Compound  Symmetry  Case  Functional  Photon energy of the first bright exciton (counted from HSE06's gap) [eV]
CuAlGeS4  I-4  gap: HSE06  the Bethe-Salpeter equation (on r2SCAN's bands, from HSE06's gap)  2.92
SrCaYBiO6  P-1  gap: HSE06  the Bethe-Salpeter equation (on r2SCAN's bands, from HSE06's gap)  3.45